gas-phase dissociation ZrCpMe⁺ → ZrCp⁺ + CH3 by ωB97M-V//ωB97X-D3(BJ) (remark: not checked against measurements) → fragmentation energy at 0 K 2.74 eV
Ir (iridium) [Fm-3m, no. 225], H-O pair, with H interstitial and O substituting off-center for Ir,, 108-site supercell, H–O distance 4.22 Å, no shared host neighbors, H coordinated by 6 Ir and O by 3 Ir by r²SCAN (remark: not checked against measurements; may include binding to the vacancy beside O) → binding energy (positive for attraction) 0.088 eV
amorphous oxide with a metal composition of In:Ga:Zn = 1:2:1, O atom (bonded to 1 In and 2 Ga at 1.82 to 2.16 Å), quenched structure 1, no defects by r2SCAN with semicore states (remark: such values missed their lab check; a learned potential made the glass) → ¹⁷O quadrupole coupling C_Q (eQV_zz/h) 5.87 MHz
monoclinic hafnium oxide, Y_Hf, charge +1, spin 1, about C1 symmetry, nucleus: Y with 7 O at 2.17 to 2.36 Å, part of the defect, 2.36 Å from the atom with the most spin by r2SCAN on HSE06 geometries (remark: a lower, rearranged state exists) → Voronoi spin population of the atom -0.003 electrons
Al dopant on the Hf site at the 180° (100) domain wall in orthorhombic Pca2_1 Hf0.5Zr0.5O2, tetragonal pattern preserved, polar layers aligned, layered cation ordering alternating along c, charge state -1, defect at (0, 0, 0) in the nonpolar parent cell, one defect per 51 Å² of wall area, wall motion with O remaining inside its cation tetrahedron by PBEsol on r2SCAN+rVV10 geometries (remark: not checked against measurements; depends on the cell's width) → Eb of the pristine domain wall (same wall area) 0.294 eV
elementary step WCl5* + Zn* → WCl4* + ZnCl* on W(110) by RPBE//rev-vdW-DF2 (remark: only an estimate, as no saddle converged) → barrier height from the separately adsorbed reactants 0.06 eV
gas-phase dissociation SiCpCl2 → SiCl2 + Cp by CCSD(T)//ωB97X-D3(BJ) (remark: not checked against measurements) → BDE(0 K) 1.30 eV
a-InGaZnO4 (cooling rate 270 K/ps), In atom (neighbours O at 2.16, 2.20, 2.21, 2.28 and 2.47 Å; H at 1.73 Å; nearest metal Zn at 2.81 Å; 1.73 Å from the defect) at an O vacancy holding two H (charge 0; as two H on metals; the missing O was bonded to 1 In, 1 Ga and 2 Zn; nearest metals Ga at 1.9 Å, Zn at 2.1 Å, Zn at 3.1 Å, In at 3.3 Å and In at 3.4 Å) by LAK ΔSCF on r2SCAN geometries (remark: not checked against measurements; a learned potential made the glass; includes a lasting rearrangement of the glass) → In 3d binding energy relative to the average for indium in the defect-free film -0.11 eV
the gas-phase ligand exchange InF3 + BH3 → InHF2 + BH2F by transition-state theory with Eckart tunneling on PW6B95-D3(BJ)//ωB97X-D3(BJ) (remark: not checked against measurements; in ωB97M-V at 300 °C it's limited by collisions, so only an upper bound; overstated, as the saddle lies below the reactants) → log₁₀[k∞(100 °C)/(cm³ molec⁻¹ s⁻¹)] -9.2, log₁₀[k∞(200 °C)/(cm³ molec⁻¹ s⁻¹)] -9.2, log₁₀[k∞(300 °C)/(cm³ molec⁻¹ s⁻¹)] -9.1, log₁₀[k∞(400 °C)/(cm³ molec⁻¹ s⁻¹)] -9.1
a-Si3N4 with 4.3 NH2/nm² and 4.3 NH/nm², reaction W(CO)6 → W(CO)5* + CO, 1.16 nm² periodic slab, gas held at 10 Pa by transition-state theory on HSE06-D3(BJ)//r2SCAN+rVV10 (remark: r2SCAN+rVV10 missed its lab check on sticking probabilities; its edge-sharing tetrahedra may be unusually reactive; one patch of a glass that a learned potential made; the slab has a lower form; with estimated vibrations) → Arrhenius activation energy Ea with the adsorbed state as initial state, T = 250 °C 1.35 eV, log10[k(250 °C)/s⁻¹] for the adsorbed precursor state reacting -0.6, base-10 logarithm of the reverse rate coefficient in s⁻¹ at 250 °C 1.7, log10 of the reaction probability per surface collision at 250 °C -11.6
Al3Y [P6_3/mmc, no. 194], Vac_Y by r²SCAN (remark: not checked against measurements; a lower path may exist) → activation volume of migration along the c axis 6.4 Å3, unstable-mode frequency (magnitude) at the saddle point for diffusion along [001] 2.6 THz
the reaction cyclo[C(CH2CH3)(O)CCCHCHCH]* → CH3CH2C(O)CCCHCHCH* on Mo(321) by optB88-vdW//rev-vdW-DF2 (remark: the same calculation in rev-vdW-DF2 missed its lab check) → activation barrier relative to the adsorbed reactant 0.41 eV
Co(CH3CH(CH3)NCHCNCH(CH3)CH3)/CoSi(100) (Co/Si-terminated) by rev-vdW-DF2 (remark: this method missed its lab check) → formation energy ΔEf with respect to solid cobalt and gaseous CH4, NH3 and H2 6.02 eV
gaseous SiH3(OPh), name: (phenoxy)silane by r2SCAN-D4//ωB97X-D3(BJ) (remark: not checked against measurements) → first vertical ionization energy 8.43 eV, adiabatic ionization energy (AIE) 8.11 eV
B on Ta's site in amorphous Ta36Si14N50, mean over sites by r²SCAN (remark: not checked against measurements; a learned potential made the glass; only 1 site gave a value) → E_sub (vs. bulk B and bulk Ta) 1.44 eV
step Zn(acac)_ad → Zn_ad + acac_ad on the Rh(111) slab, acac: acetylacetonate by optB88-vdW//rev-vdW-DF2 (remark: this method puts whole depositions too far uphill) → ΔrE for separately adsorbed species 0.08 eV
Cl at the coincidence interface of Rh(111) with O-terminated α-quartz SiO2(0001), one solute atom per 0.81 nm², matched at 13:4 surface cells, rotated by 13.9°, SiO2 strained by -1.5% and -1.5% by r²SCAN (remark: not checked against measurements; an idealized interface, with no sites tried inside the SiO2; a lower, rearranged form isn't counted; the host has moments that may be an artifact; the fracture surfaces are metastable; the bare oxygen-rich face may have a lower form) → ΔE_seg^s, bulk Rh substitutional site → Rh fracture surface (negative if segregation is favored) -6.39 eV
gaseous SnMe3I, name: iodotrimethyltin by ωB97X-D3(BJ) → Hirshfeld partial charge on tin 0.48 e, Hirshfeld fragment charge per coordinated methyl group -0.09 e, Hirshfeld partial charge on iodine -0.20 e
H-precovered Si0.75Ge0.25(001)-(2×1), reaction site excepted, under −1.0% epitaxial strain to match Si, reaction Cl* + H* → HCl(g) (recombinative desorption) at the two atoms of one dimer (Ge-Cl and Ge-H), surface cell area 2.36 nm² by transition-state theory on ωB97M-V//r2SCAN+rVV10 (remark: r2SCAN+rVV10 missed its lab check on barriers; one random arrangement of the alloy; the products lie above the transition state) → log k (base 10, s⁻¹), 400 °C -1.7, log k (base 10, s⁻¹), 600 °C 1.8, log k (base 10, s⁻¹), 800 °C 3.9, log k (base 10, s⁻¹), 1000 °C 5.4
O interstitial in an electrode/dielectric/electrode stack of amorphous ZrO2 between TiN(001), 2.0 angstrom from the electrode's outer atomic plane at interface no. 2, 8.6×10¹³ per square centimetre by GGA-PBEsol (remark: one site in one model; the defect moves or rebonds away from this site; includes a wider rearrangement of the stack; the oxide holds a little charge at the Fermi level; only its sign was checked against measurements) → shift in electron barrier height (positive if the EWF increases) -0.01 eV
a shorted capacitor of wurtzite Al0.67Sc0.33N (0001) between Al(111) electrodes, 8 cation planes thick, ordered alloy with zigzag chains of the rarer cation, fcc Al strained to fit the film, abrupt single-domain model, at the interface that the polarization points away from by r2SCAN+rVV10 (remark: not checked against measurements; an electrode reconstructed) → distance between the film's outermost cation plane and the first electrode plane 2.59 Å, Δz_buckling (first electrode layer) 0.89 Å, area-normalized Bader charge of the adjacent half-electrode 5.68 e/nm², mean Bader charge q_Bader of the film's outermost N -2.28 e, Δz_max of the film's N beyond its outermost cations 0.57 Å
otherwise bare AlN(10-10) slab with adsorbed GaMe3, 1.08 intact molecules per nm² by HSE06-D3//r2SCAN+rVV10 (remark: not checked against measurements; partly dissociated, with a bond stretched by over 18%; at best metastable, as a reacted form is lower in r2SCAN+rVV10) → adsorption energy (negative if bound) -2.28 eV
dissociation of SiCl3N(CH3)2* into SiCl2N(CH3)2* and Cl* on Si-terminated hexagonal MoSi2(10-11) by harmonic transition-state theory on r2SCAN+rVV10//rev-vdW-DF2 (remark: the same calculation in rev-vdW-DF2 missed its lab check on barriers; the saddle is mainly another motion than the bond's breaking) → log10(kf/s⁻¹) at 200 °C 3.0, log10(kf/s⁻¹) at 300 °C 4.4, log10(kf/s⁻¹) at 400 °C 5.4, log10(k_rev/s⁻¹) at 300 °C, per site at unit coverages -5.0, log10 of the reactive sticking coefficient at 300 °C -7.5
a Si dangling bond (backed by two C and one N) near the interface of nitrided SiO2 on 4H-SiC(11-20), 0.6 Å into the 4H-SiC from interface 1, total charge 0, reaction: Si• + H2O → Si-OH + H by r2SCAN+rVV10 (remark: one path at one site in one model; an end point may not be fully relaxed; more than one step, with one saddle converged; not checked against measurements) → forward reaction barrier 0.84 eV
gaseous GaMe3(AsH3), name: (arsine)trimethylgallium by r2SCAN-D4//ωB97X-D3(BJ) (remark: not checked against measurements) → first vertical ionization energy 8.67 eV, adiabatic ionization energy (AIE) 7.80 eV
Pb-doped polar orthorhombic HfO2 (Pca2₁) with Pb on 9.38% of cation sites and charge-compensating vacancies on 4.69% of O sites, unstressed, one Hf29Pb3O61 SQS, uniform polarization inversion, SA-type oxygen displacement across the cation planes, Pbcm structure on the path by r2SCAN+rVV10 (remark: not checked against measurements) → ΔEsw (switching barrier) 128.4 meV per formula unit, ΔE between final and initial polarization states, E_final − E_initial, with dopants kept on their original sites 0.7 meV per formula unit, half the switched polarization along c 62.8 μC/cm²
Al 3-atom cluster supported on TiN(111) with a complete O layer occupying the next layer of N sites, before reaction with the surface by RPBE (remark: the same calculation in r2SCAN+rVV10 missed its lab check; an idealized termination) → energy of the heaped or upright form less the flat-lying form 0.21 eV
As on Ga's site near the interface of Al2O3 on As-terminated In0.5Ga0.5As(001), 8.4 Å into the In0.5Ga0.5As from interface 2, the lower As-terminated (001) face of In0.5Ga0.5As against Al2O3, at a site bonded to 4 As by HSE (remark: one site in one model) → total spin moment in charge state +1 1 Bohr magnetons, nearest-neighbour distance of the As atom (As–As), q = +1 2.535 Å, IAO charge of the As atom, charge state +1 0.25 e, Hirshfeld spin population of the most spin-polarized atom, As, charge state +1 0.15 Bohr magnetons
HCl adsorbed on OH-terminated amorphous Al2O3 (7.2 OH nm⁻²), 0.90 intact molecules per nm² by RPA@PBEsol//r2SCAN+rVV10 (remark: not checked against measurements; one small patch, and a learned potential made the glass; the surface is metastable, as it has a lower form; at best metastable, as a reacted form is lower in r2SCAN+rVV10) → adsorption energy (negative if bound) -0.33 eV
Pca2₁ ZrO2 with 6.25% Ti on the cation sites, (001) film, equibiaxial strain -1%, one SQS realization, cell contents Zr30Ti2O64 by DFT-LDA (remark: not checked against measurements) → a-axis lattice parameter 5.149 Å, cell parameter b 4.945 Å, unit-cell parameter c 5.048 Å
am-SiO2 with a surface concentration of 4.1 Si-CH3 moieties per nm², surface O atom (bonded to 2 Si, and to Al of the adsorbate; 1.5 Å below the adsorbate-free surface's top heavy atom) beside intact adsorbed AlMe2Cl, at a coverage of 0.69/nm² by r2SCAN+rVV10 (remark: one small patch, and a learned potential made the glass) → shortest O–Si bond length 1.64 Å, distance from O to its farthest bonded Si neighbor 1.68 Å, O(surface)-Al(adsorbate) bond distance 2.05 Å
O at the coincidence interface of Al(111) with Ti-terminated TiN(111), one solute atom per 0.90 nm², matched at 13:12 surface cells, rotated by 16.1°, TiN strained by -1.7% and -1.7% by GGA-PBEsol (remark: the same calculation in r2SCAN missed its lab check; an idealized interface, with no sites tried inside the TiN; the fracture surfaces are metastable; the conductor would break within itself first) → Δ(2γ_int) per solute atom in the Rice-Wang model, solute on the Al fracture surface (negative = embrittling) -0.58 eV